DFT results

Within DD-PBE0 on HSE06 geometries, O on C's site next to Sn on C's site in C (space group Fd-3m) (charge -1, spin 1/2, about C1 symmetry, nucleus: C with 4 C at 1.52 to 1.55 Å, 2.3 Å from the atom with the most spin) is found to have an isotropic ¹³C hyperfine coupling a of 22.3 MHz, an axial ¹³C hyperfine coupling b (A∥ = a + 2b) of 2.38 MHz and a net spin on the atom (in its Voronoi cell) of 0.020 electrons.
Within DD-PBE0 on HSE06 geometries, Cd<sub>Si</sub> in 4H-SiC (space group P6<sub>3</sub>mc) (4H polytype, charge -1, spin 1/2, on the hexagonal site of Si, about C1 symmetry, nucleus: C with 4 Si at 1.87 to 1.89 Å, 2.87 Å from the atom with the most spin, mean of 2 alike) is found to have an isotropic ¹³C hyperfine coupling a of 8.55 MHz, an axial ¹³C hyperfine coupling b (A∥ = a + 2b) of 3.61 MHz and a net spin on the atom (in its Voronoi cell) of 0.032 electrons.